{"formula": "LaNbSi₃", "sg": "P6₃/mmc, #194", "case": "neutral Nb vacancy (V(Nb)), 30-atom cell, from the pure elements", "xc": "PET-OMAD-S (machine-learned potential)", "formation enthalpy [eV]": 2.43}
{"formula": "MgLa₂Cu₃Zn₄", "sg": "P4̄m2, #115", "case": "neutral Cu-on-Zn antisite (Cu(Zn)) (site 1 of 3), 40-atom cell, from the pure elements", "xc": "r²SCAN", "formation enthalpy [eV]": 0.39}
{"formula": "Al₃N₂As", "sg": "P3m1, #156", "case": "neutral N vacancy (V(N)) (site 1 of 4), 48-atom cell, from the pure elements", "xc": "r²SCAN+SOC", "remark": "doubtful: it includes the strain energy of another functional's geometry", "formation enthalpy [eV]": 3.77}
{"formula": "Y₄SnPTe₂", "sg": "P2/m, #10", "case": "neutral P-on-Te antisite (P(Te)) (site 2 of 2), 32-atom cell, from the pure elements", "xc": "HSE06", "remark": "doubtful: it includes the strain energy of another functional's geometry", "formation enthalpy [eV]": -0.14}
{"formula": "BeHgS₂", "sg": "R3m, #160", "case": "neutral Hg vacancy (V(Hg)), 28-atom cell, from the pure elements", "xc": "GGA-PBEsol", "formation enthalpy [eV]": 1.33}
{"formula": "Sc₂Pd₅Au₅", "sg": "C2/m, #12", "case": "neutral Au vacancy (V(Au)) (next to 2 Au, 8 Pd and 2 Sc), 36-atom cell, from the pure elements", "xc": "GGA-PBEsol", "formation enthalpy [eV]": 1.82}
{"formula": "Cd₃Zn₂S₂Te₃", "sg": "Cm, #8", "case": "neutral S-on-Te antisite (S(Te)) (next to 4 Cd), 30-atom cell, from the pure elements", "xc": "r²SCAN", "formation enthalpy [eV]": -0.87}
{"formula": "SrPd₂Zn", "sg": "C2/m, #12", "case": "neutral native Zn interstitial (Znᵢ), 36-atom cell, from the pure elements", "xc": "HSE06", "remark": "doubtful: it includes the strain energy of another functional's geometry", "formation enthalpy [eV]": 2.41}